When the second intermediate in the aqueous cleavage of the Y-O bond of Y(OH)2(H2O)-OSi(OH)3 (a cluster model of a silicate of Y) by HF (3 further explicit waters, etchant at 1 mol/L, a path on which the metal first binds the new group; at this point: with the bond whole and a new group other than water on the metal) is calculated with ωB97M-V/SMD//B3LYP-D4, the Y(central)–O(leaving) Wiberg index is 0.28, the charge of the central Y in Knizia's intrinsic atomic orbital scheme is 1.50 e, the IAO partial charge of the leaving oxygen atom is -0.87 e and the Wiberg bond index of the newly formed Y–F bond is 0.64. We ran ωB97M-V/SMD//B3LYP-D4 on the first TS on the Y–O cleavage pathway for F⁻ attack on the Y2O3 model cluster Y(OH)2(H2O)-OY(OH)2(H2O) in aqueous solution (3 further explicit waters, etchant at 1 mol/L, a path on which the metal first binds the new group; at this point: Y-F forms) and found that its Y(central)–O(leaving) Wiberg index is 0.44, its charge of the central Y in Knizia's intrinsic atomic orbital scheme is 1.36 e, its IAO partial charge of the leaving oxygen atom is -0.84 e and its Wiberg bond order of the Y–F bond being formed is 0.13. When the fourth transition state in the aqueous cleavage of the Y-O bond of Y(OH)2(H2O)-OSi(OH)3 (a cluster model of a silicate of Y) by H2O2 (keeping its O-O bond) (3 further explicit waters, etchant at 1 mol/L, a path on which the metal first binds the new group; at this point: Y-O breaks) is calculated with ωB97M-V/SMD//B3LYP-D4, the Y(central)–O(leaving) Wiberg index is 0.07, the charge of the central Y in Knizia's intrinsic atomic orbital scheme is 1.47 e and the IAO partial charge of the leaving oxygen atom is -0.87 e. We ran ωB97M-V/SMD//B3LYP-D4 on aqueous YCl2(H2O)-OY(OH)2(H2O) (before any attack on the bond shown by the dash, its lowest tautomer has a proton moved) and found that its Y(central)–O(leaving) Wiberg index is 0.54, its charge of the central Y in Knizia's intrinsic atomic orbital scheme is 1.39 e, its IAO partial charge of the leaving oxygen atom is -0.82 e, its HOMO energy is -10.327 eV and its lowest unoccupied molecular orbital (LUMO) energy (state may be diffuse) is 0.377 eV. We ran ωB97M-V/SMD//B3LYP-D4 on TS1 for Y–O cleavage by HCl in the Y2O3 cluster model Y(OH)F(H2O)-OY(OH)2(H2O) in aqueous solution (3 further explicit waters, etchant at 1 mol/L, its parts already together, a path on which the metal first binds the new group; at this point: Y-Cl forms) and found that its Y(central)–O(leaving) Wiberg index is 0.49, its charge of the central Y in Knizia's intrinsic atomic orbital scheme is 1.52 e, its IAO partial charge of the leaving oxygen atom is -0.84 e and its Wiberg bond order of the Y–Cl bond being formed is 0.13. We ran ωB97M-V/SMD//B3LYP-D4 on the second saddle point along the reaction path for Y–O bond rupture by H3PO4 in water-solvated Y(OH)2(H2O)-OY(OH)2(H2O) (cluster model for Y2O3) (3 further explicit waters, etchant at 1 mol/L, a path on which the metal first binds the new group; at this point: H transfer) and found that its Y(central)–O(leaving) Wiberg index is 0.47, its charge of the central Y in Knizia's intrinsic atomic orbital scheme is 1.41 e and its IAO partial charge of the leaving oxygen atom is -0.82 e. We ran ωB97M-V/SMD//B3LYP-D4 on the transition state in the aqueous cleavage of the Y-O bond of Y(OH)2(H2O)-OY(OH)2(H2O) (a cluster model of Y2O3) by water (3 further explicit waters, in pure water, hydrolysis; at this point: Y-O breaks) and found that its Y(central)–O(leaving) Wiberg index is 0.07, its charge of the central Y in Knizia's intrinsic atomic orbital scheme is 1.54 e and its IAO partial charge of the leaving oxygen atom is -0.88 e. We ran ωB97M-V/SMD//B3LYP-D4 on the second transition state in the aqueous cleavage of the Y-O bond of Y(OH)2(H2O)-OSi(OH)3 (a cluster model of a silicate of Y) by H2O2 (keeping its O-O bond) (3 further explicit waters, etchant at 1 mol/L, a path on which the metal first binds the new group; at this point: 2 H transfers) and found that its Y(central)–O(leaving) Wiberg index is 0.53, its charge of the central Y in Knizia's intrinsic atomic orbital scheme is 1.51 e and its IAO partial charge of the leaving oxygen atom is -1.00 e. We ran ωB97M-V/SMD//B3LYP-D4 on the transition state in the aqueous cleavage of the Y-O bond of Y(OH)F(H2O)-OY(OH)2(H2O) (a cluster model of Y2O3) by water (3 further explicit waters, in pure water, hydrolysis; at this point: Y-O breaks) and found that its Y(central)–O(leaving) Wiberg index is 0.09, its charge of the central Y in Knizia's intrinsic atomic orbital scheme is 1.55 e and its IAO partial charge of the leaving oxygen atom is -0.86 e. We ran ωB97M-V/SMD//B3LYP-D4 on TS1 for Y–O cleavage by HF in the Y2O3 cluster model YCl2(H2O)-OY(OH)2(H2O) in aqueous solution (3 further explicit waters, etchant at 1 mol/L, a path on which the metal first binds the new group; at this point: Y-F forms) and found that its Y(central)–O(leaving) Wiberg index is 0.47, its charge of the central Y in Knizia's intrinsic atomic orbital scheme is 1.25 e, its IAO partial charge of the leaving oxygen atom is -0.82 e and its Wiberg bond order of the Y–F bond being formed is 0.10.